Within DFT-PBEsol, MnLi2Cl4 (Cmmm) is found to have an E_f of -1.53 eV atom⁻¹.
AlMo2N (P-6m2) was studied in PET-MAD-S 1.6 (machine-learned potential), where its E_f equals -0.39 eV atom⁻¹.
Hf2ZrTaW4Si4 (Aem2) (2 + 2 superlattice) was studied in DFT-PBEsol, where its E_f equals -0.45 eV atom⁻¹.
Within SevenNet-0 (machine-learned potential), A15 PtCr3 is found to have an E_f of -0.11 eV atom⁻¹.
Within SCAN, Cu2InAlS2Se2 (P1) (remark: doubtful: it includes the strain energy of another functional's geometry) is found to have an E_f of -0.70 eV atom⁻¹.
Within DFT-HSE06, Sc4SbAsS2 (R-3m) (1 + 1 superlattice) is found to have an E_f of -1.68 eV atom⁻¹.
W2C (Pbcn) was studied in OFR2 (remark: doubtful: it includes the strain energy of another functional's geometry), where its E_f equals -0.05 eV atom⁻¹. As measured, W2C (phase not stated) has a formation enthalpy of -6.3 kcal/mol (298 K, combustion calorimetry).
An atomically thin sheet of Ga2Mn2Se5 was studied in DFT (LDA) (remark: not the ground state; doubtful: it includes the strain energy of another functional's geometry), where its E_f equals -0.27 eV atom⁻¹.
Within SCAN, MnCuNaTeSe (P3m1) (m/n superlattice, m = 1, n = 1) (remark: doubtful: it includes the strain energy of another functional's geometry) is found to have an E_f of -0.64 eV atom⁻¹.
Ge2BiAsSe2 (Cm) (1 + 1 superlattice) was studied in DFT (LDA) (remark: doubtful: it includes the strain energy of another functional's geometry), where its E_f equals -0.03 eV atom⁻¹.
Within DFT-PBEsol, Rb2AgCuTe2 (P-6m2) is found to have an E_f of -0.54 eV atom⁻¹.
Within MACE-MPA-0 (machine-learned potential), BaSrSe4Te2 (P-4) (1 + 1 superlattice) is found to have an E_f of -1.00 eV atom⁻¹.
Ni6SnSb (P-3m1) (2 + 2 superlattice) was studied in DFT-PBEsol, where its E_f equals -0.21 eV atom⁻¹.
Within PET-MAD-S 1.6 (machine-learned potential), Y3GaC (Pm-3m) is found to have an E_f of -0.65 eV atom⁻¹.
Within rMS-RPBEl, RhMo3 (Pm-3n) is found to have an E_f of 0.00 eV atom⁻¹.
Within DFT-r2SCAN, SnCo2Cu (P4/mmm) (remark: doubtful: it relaxed to a cell whose proportions differ from the given one's by over 8%) is found to have an E_f of 0.17 eV atom⁻¹.
MgHfZrPd (P4mm) was studied in MS-PBEl (remark: doubtful: it includes the strain energy of another functional's geometry), where its E_f equals -0.43 eV atom⁻¹.
Sn3Te (P4/mmm) was studied in DFT-PBEsol, where its E_f equals -0.11 eV atom⁻¹.
RuNiPt4 (Amm2) was studied in DFT-HSE06 (remark: doubtful: it includes the strain energy of another functional's geometry), where its E_f equals -0.11 eV atom⁻¹.
Sr2Ag2Bi2Se3S3 (Pm) (1 + 1 superlattice) was studied in DFT-PBEsol, where its E_f equals -0.86 eV atom⁻¹.
Sn2Cd2Ir (Aea2) (m/n superlattice, m = 1, n = 1) was studied in DFT-PBEsol, where its E_f equals 0.00 eV atom⁻¹.
Ru3P2 (P-3m1) was studied in DFT-r2SCAN, where its E_f equals -0.56 eV atom⁻¹.
Within DFT-r2SCAN, HgMg2As2 (P3m1) is found to have an E_f of -0.43 eV atom⁻¹.
Within DFT-HSE06, ordered Fe3Al0.5Ga0.5 (Pmmn) (m/n superlattice, m = 2, n = 2) (remark: doubtful: it includes the strain energy of another functional's geometry) is found to have an E_f of -0.01 eV atom⁻¹.
ordered chalcopyrite SnZnP2 was studied in DFT-HSE06, where its E_f equals -0.25 eV atom⁻¹. When SnZnP2 (I-42d) is measured, the formation enthalpy is -86.6 kJ/mol.
Cu6InSn (P4/mmm) (1 + 1 superlattice) was studied in DFT-PBEsol, where its E_f equals 0.02 eV atom⁻¹.
AlSiSb (P3m1) was studied in DFT-r2SCAN, where its E_f equals -0.03 eV atom⁻¹.
Within PET-OMAD-S+D3(BJ) (machine-learned potential), SiGeS4 (P-3m1) (1 + 1 superlattice) is found to have an E_f of -0.62 eV atom⁻¹.
ordered YSi1.5Ge1.5 (Amm2) (m/n superlattice, m = 1, n = 1) was studied in DFT-r2SCAN, where its E_f equals -0.40 eV atom⁻¹.
Ni2PtCoIr4 (P-4m2) (m/n superlattice, m = 2, n = 2) was studied in DFT-PBEsol, where its E_f equals 0.01 eV atom⁻¹.
Within PET-OMAD-S (machine-learned potential), InAgAuCu (P2_1/m) (m/n superlattice, m = 2, n = 2) is found to have an E_f of -0.05 eV atom⁻¹.
Within PET-MAD-S 1.6 (machine-learned potential), ordered In2Se0.5S0.5 (Amm2) is found to have an E_f of -0.40 eV atom⁻¹.